Crystal, Method, Result
Pm-3m RuAl(110) on F-43m BeTe(110), r²SCAN+rVV10, closest atomic contact across the interface 2.16 Å; dipole-induced potential shift at the interface 0.543 eV
Pm-3m NbRh3(110) on Pmc21 AlGaN2(100) [wurtzite (11-20)], r²SCAN+rVV10, closest atomic contact across the interface 2.03 Å; dipole-induced potential shift at the interface -0.571 eV
tetragonal SnO (001)/orthorhombic Bi₂SiO₅ (100), r²SCAN+rVV10, closest atomic contact across the interface 2.86 Å; dipole-induced potential shift at the interface -0.879 eV
"cubic ZrC (100)/cubic ZnS (110), fit 2", r²SCAN+rVV10, closest atomic contact across the interface 1.84 Å; dipole-induced potential shift at the interface -0.866 eV
cubic BaNbO₃ (110)/rhombohedral BaGeF₆ (011̄2), r²SCAN+rVV10, closest atomic contact across the interface 2.28 Å; dipole-induced potential shift at the interface 0.197 eV
"tetragonal Hf₂Si (101)/hexagonal AlN (112̄0), fit 2", r²SCAN+rVV10, closest atomic contact across the interface 1.86 Å; dipole-induced potential shift at the interface -0.0447 eV
pyrite-type PdSb₂ (100)/rhombohedral YOF (0001), r²SCAN+rVV10, closest atomic contact across the interface 2.87 Å; dipole-induced potential shift at the interface 0.128 eV
P63/mmc Ti(0001) on I41/a CaWO4(101), r²SCAN+rVV10, closest atomic contact across the interface 1.95 Å; dipole-induced potential shift at the interface 2.81 eV
"face-centered cubic Al (110)/orthorhombic MgGeN₂ (010), fit 2", r²SCAN+rVV10, closest atomic contact across the interface 1.84 Å; dipole-induced potential shift at the interface 0.294 eV
face-centered cubic Au (110)/cubic Cs₂PtCl₆ (110), r²SCAN+rVV10, closest atomic contact across the interface 2.49 Å; dipole-induced potential shift at the interface -0.200 eV
Fm-3m TaC(100) on Ia-3 In2O3(100), r²SCAN+rVV10, closest atomic contact across the interface 1.91 Å; dipole-induced potential shift at the interface -2.00 eV
Fm-3m SrCl2(111) on P43212 SiO2(100), r²SCAN+rVV10, closest atomic contact across the interface 2.06 Å
trigonal Ag₂F (011̄1)/tetragonal La₂O₂Te (103), r²SCAN+rVV10, closest atomic contact across the interface 2.30 Å; dipole-induced potential shift at the interface 0.997 eV
P4/nmm BaHI(001) on Fd-3m Si(111), r²SCAN+rVV10, closest atomic contact across the interface 2.74 Å
hexagonal Co (101̄0)/orthorhombic MoO₃ (100), r²SCAN+rVV10, closest atomic contact across the interface 1.80 Å; dipole-induced potential shift at the interface -1.76 eV
cubic TaC (100)/hexagonal BeO (112̄0), r²SCAN+rVV10, closest atomic contact across the interface 1.97 Å; dipole-induced potential shift at the interface -0.111 eV
I4/mcm CuAl2(101) on Fm-3m MgO(100), r²SCAN+rVV10, closest atomic contact across the interface 1.91 Å; dipole-induced potential shift at the interface 2.39 eV
tetragonal TiAl (101)/cubic BAs (110), r²SCAN+rVV10, closest atomic contact across the interface 2.23 Å; dipole-induced potential shift at the interface -0.391 eV
face-centered cubic Al (100)/orthorhombic Ba₂In₂O₅ (100), r²SCAN+rVV10, closest atomic contact across the interface 1.72 Å; dipole-induced potential shift at the interface 1.01 eV
Fm-3m Cu(100) on Pca21 HfO2(100), r²SCAN+rVV10, closest atomic contact across the interface 2.02 Å; dipole-induced potential shift at the interface 0.180 eV
cubic Laves phase MgCu₂ (100)/cubic NaCl (100), r²SCAN+rVV10, closest atomic contact across the interface 2.66 Å; dipole-induced potential shift at the interface 1.38 eV
Fm-3m Au(110) on Pnma Sb2Se3(100), r²SCAN+rVV10, closest atomic contact across the interface 2.56 Å; dipole-induced potential shift at the interface 0.545 eV
face-centered cubic Rh (100)/cubic LiCl (100), r²SCAN+rVV10, closest atomic contact across the interface 2.57 Å; dipole-induced potential shift at the interface 1.57 eV
CuAu-type NbIr (110)/tetragonal SmSF (001), r²SCAN+rVV10, closest atomic contact across the interface 2.41 Å; dipole-induced potential shift at the interface -0.497 eV
orthorhombic PtSi (100)/full-Heusler Co₂FeAl (111), r²SCAN+rVV10, closest atomic contact across the interface 2.26 Å
body-centered cubic W (110)/cubic HfO₂ (111), r²SCAN+rVV10, closest atomic contact across the interface 2.16 Å; dipole-induced potential shift at the interface 1.12 eV
"hexagonal Co (0001)/B3 AlSb (111)B, fit 2", r²SCAN+rVV10, closest atomic contact across the interface 2.40 Å; dipole-induced potential shift at the interface -0.140 eV
P6422 TaSi2(10-10) on Fddd InOF(011), r²SCAN+rVV10, closest atomic contact across the interface 1.67 Å; dipole-induced potential shift at the interface -0.900 eV
Fm-3m Pt(111) on Cmcm Ca3VN3(010), r²SCAN+rVV10, closest atomic contact across the interface 2.10 Å; dipole-induced potential shift at the interface 3.47 eV
tetragonal Zr₃GeO₈ (001)/SiO₂ (001) (P4₁2₁2), r²SCAN+rVV10, closest atomic contact across the interface 1.65 Å
hexagonal AuSn (0001)/hexagonal AlN (112̄0), r²SCAN+rVV10, closest atomic contact across the interface 2.19 Å
orthorhombic PdSi (011)/TiO₂ (101) (I4₁/amd), r²SCAN+rVV10, closest atomic contact across the interface 1.65 Å; dipole-induced potential shift at the interface -0.159 eV